Calculated properties

We ran PBEsol on C5 Ta1 Ti4 (I4/m) and found that its E_form is -0.93 eV atom⁻¹.
When Ag2 I4 Te1 (I4/m) (-1.6% biaxial strain parallel to (100)) is calculated with HSE06, the lowest optical-branch frequency at the BZ center (negative for an imaginary mode) is 31.96 cm^-1.
We ran HSE06 on Mo1 Si1 (P4/nmm) (lattice fixed to that of MoAl) and found that its calculated band gap is 0.00 eV.
When Co2 Ir3 Ti3 (P-62m) (-2.4% axial strain in the [0001] direction) is calculated with r²SCAN+SOC, the V/N is 13.5 Å^3/atom.
We ran vdW-DF-cx on F (R-3m) and found that its lowest optical-branch frequency at the BZ center (negative for an imaginary mode) is 39.70 cm^-1.
When Ca2PdCuAl4 (Amm2) is calculated with r2SCAN, the mass density is 3.797 g cm⁻³, the average distance from each atom to its closest neighbor is 2.615 Å, the lattice constant a is 7.185 Å, the b lattice parameter is 4.152 Å, the unit-cell edge length c is 10.50 Å and the average nearest-neighbor distance at the 17-coordinate Ca site is 3.397 Å.
When As1 Ga1 In1 P1 (Pmm2) (-2.4% axial strain in the [001] direction) is calculated with r2SCAN, the V/N is 24.0 Å^3/atom.
We ran PBEsol on Ag1 Cd1 Ga1 Se3 (Cm) (remark: without LO-TO splitting) and found that its top zone-centre optical mode is 260 cm^-1.
We ran r2SCAN on C1 Si1 V2 (Pmn2_1) (lattice fixed to that of Mo2CSi) and found that its DOS within ~0.2 eV of EF is 0.546 states/eV per atom.
When Al3 Ga1 N3 P1 (Amm2) is calculated with mBJ, the calculated band gap is 0.38 eV.
We ran HSE06 on S1 Sc2 (P6_3/mmc) and found that its DOS within ~0.2 eV of EF is 1.218 states/eV per atom.
We ran r²SCAN+SOC on W3Zn2CdMg6 (Fmmm) and found that its DOS within ~0.4 eV of EF is 0.762 states/eV per atom.
We ran HSE06 on O1 S7 Ti4 (P1) and found that its calculated band gap is 0.36 eV.
When ordered Mg0.2Cd0.8Te (I-4m2) (-1% biaxial strain parallel to (001)) is calculated with PBEsol, the E_strained − E_unstrained is 0.846 meV atom⁻¹ and the mean in-plane stress (negative in compression) is -0.402 GPa.
When Co1 O6 Sr3 (C2/m) is calculated with HSE06 (remark: doubtful), the calculated band gap is 1.09 eV.
When Hg3 Se1 Te3 Zn1 (Pmm2) is calculated with HSE06, the calculated band gap is 0.30 eV.
We ran GW (G₀W₀@HSE06) on Hf1 S4 Sn1 (P3m1) (+0.75% biaxial strain parallel to (0001)) and found that its calculated minimum direct band gap is 2.991 eV.
When W3MoS4O4 (Pm) (-1% uniaxial strain along [100]) is calculated with optB88-vdW, the calculated minimum direct band gap is 1.020 eV.
When Br2 Cl1 In2 K1 (I4/mmm) is calculated with PBEsol, the E_form is -1.11 eV atom⁻¹.
When Nb1 O2 Sr1 (C2/m) (lattice fixed to that of SrVO2) is calculated with PBEsol+DMFT, the maximum long-time d-shell magnetic moment in the paramagnetic phase is 0.553 μ_B, the largest unscreened (instantaneous) d-shell local moment is 1.735 μ_B and the m*/m_band is 1.576.
We ran HSE06 on Ag1 Au3 Li4 S4 (C2/m) and found that its E_form is -0.81 eV atom⁻¹.
We ran PBEsol on As4 Be1 Cd1 Ge2 (I-4) and found that its elastic constant C13 is 49.45 GPa, its elastic constant C33 is 103.7 GPa, its elastic constant C44 is 49.43 GPa, its Poisson's ratio (Hill) is 0.260, its longitudinal wave velocity of the polycrystalline aggregate is 4.725 km/s and its polycrystalline shear wave velocity is 2.691 km/s.
When ordered Ga0.5Al0.5N (P-4m2) (+0.8% biaxial strain parallel to (001)) is calculated with r2SCAN, the V/N is 11.0 Å^3/atom.
We ran r2SCAN on Cu1 In1 Sb1 (F-43m) (remark: doubtful) and found that its DOS within ~0.2 eV of EF is 0.396 states/eV per atom and its mean magnitude of the group velocity on the Fermi surface is 10.25 10⁵ m/s.
When Ba2 S1 Se1 Te2 (P1) is calculated with mBEEF (remark: doubtful: the k-mesh, or the interpolation on it, may be too coarse), the electron effective mass m* is 0.03 m0.
When C1 Mg1 N2 (P6_3/mmc) is calculated with r2SCAN, the lowest optical-branch frequency at the BZ center (negative for an imaginary mode) is 34.57 cm^-1, the lattice thermal conductivity (κxx + κyy + κzz)/3 at 300 K is 24.46 W/m·K, the in-plane (⊥ c) lattice thermal conductivity at 300 K is 24.21 W/m·K, the κL along the c axis at 300 K is 24.98 W/m·K and the isotropic average of the lattice thermal conductivity tensor at 300 K in the absence of isotopic disorder is 25.26 W/m·K.
We ran N12 on Ag8 Au2 In1 Sn1 (Cm) and found that its E_form is -0.05 eV atom⁻¹.
When Mg3 N3 Ta1 (Cmcm) (-1% biaxial strain parallel to (100)) is calculated with r2SCAN, the lowest optical-branch frequency at the BZ center (negative for an imaginary mode) is 32.16 cm^-1.
When Bi1 Br2 Sb1 Te2 (Pm) is calculated with LDA (remark: doubtful: it includes the strain energy of another functional's geometry), the mixing enthalpy with respect to P21/m SbTeBr and P21/m BiTeBr is 1.865 meV atom⁻¹.
We ran r2SCAN on Cd1 O1 Sr1 Te1 (P6_3mc) and found that its E_form is -1.69 eV atom⁻¹.
When Al1 As1 In1 P1 (Pmm2) (+2% biaxial strain parallel to (001)) is calculated with PET-OMAD-S (machine-learned potential), the E_strained − E_unstrained is 5.187 meV atom⁻¹ and the mean in-plane stress (negative in compression) is 1.714 GPa.
We ran HSE06 on SrNiIn3 (Fmm2) and found that its V/N is 24.5 Å^3/atom.